HSE06 on r²SCAN+rVV10 geometries run on 180° ferroelectric domain wall parallel to (010) in the polar orthorhombic (Pca2_1) phase of HfO2, tetragonal pattern kept, polar layers shifted by half a cell, -3% biaxial strain perpendicular to the polar axis (remark: not checked against measurements) finished: domain-wall energy = 418.9 mJ/m², energy barrier for collective wall migration by one step (O remains in its cation tetrahedron) = 102.4 mJ/m²
PBEsol run on 180° ferroelectric domain wall parallel to (010) in the polar orthorhombic (Pca2_1) phase of ZrO2, with the tetragonal pattern reversed and the polar layers shifted by half a cell, strained across the polar axis by -3% along a and 0% along b (remark: not checked against measurements) finished: domain-wall energy = 164.3 mJ/m², energy barrier for collective wall migration by one step (O remains in its cation tetrahedron) = 213.6 mJ/m², polarization step across the wall, oxygen staying in its cation tetrahedron = 116.7 μC/cm²